Sr3Y3MgS8 in R-3m, #166
functional: r2SCAN+rVV10
colour CIELAB (L*): 41
colour CIELAB (a*): -2
colour CIELAB (b*): -8
colour CIELAB (C*): 8

Sc6C2PS3 in C2/m, #12
functional: DFT (r2SCAN)
colour CIELAB (L*): 68
colour CIELAB (a*): -1
colour CIELAB (b*): 2
colour CIELAB (C*): 2